{"formula": "gas-phase reaction Ni(Me-amd)2 → Ni(Me-amd)(CH3) + CH3NCNCH3", "case": "Me-amd: N,N'-dimethylacetamidinate", "xc": "PBE0-D3(BJ)", "remark": "not checked against measurements; a ground state's spin is unsure", "heat of reaction, ΔH, at 298 K [kJ mol⁻¹]": 235.8, "Δ_rS(298 K, 1 bar) [J/(mol K)]": 235}
{"formula": "diamond cubic silicon", "sg": "No. 227", "case": "substitutional Te atom adjacent to an O interstitial, charge +2, C1 but nearly Cs symmetry, local vibrational mode: the highest of 2, an asymmetric Si-O-Si stretch", "xc": "DFT (r2SCAN)", "KE(defect O)/KE(mode)": 0.80, "kinetic energy fraction of the mode localized on a Si neighbor at 1.59 Å from the defect O": 0.13, "kinetic energy fraction of the mode localized on a Si neighbor at 1.63 Å from the defect O": 0.07, "tilt of the defect O atom's oscillation direction away from ⟨111⟩ [degrees]": 5}
{"formula": "bulk diffusion of Ge in fcc Au", "xc": "RPBE", "remark": "the same calculation in r2SCAN missed its lab check", "E_m(Ge_Au–V_Au) [eV]": 0.35}
{"formula": "a 5-atom Ru cluster on bare α-Al2O3(0001)", "case": "lowest form found, unreacted with the surface", "xc": "DFT (PBEsol)", "remark": "the same calculation in r2SCAN+rVV10 missed its lab check", "cluster binding energy per atom vs. separated adatoms on the surface (positive = bound) [eV]": 2.79, "energy to remove one atom from the cluster as an isolated adatom [eV]": 3.79, "formation energy per metal atom (reference: bulk metal) [eV]": 2.78, "binding energy per atom relative to free atoms (positive = bound) [eV]": 4.99, "fragmentation energy, N → 3 + 2 atoms, both fragments adsorbed [eV]": 4.47}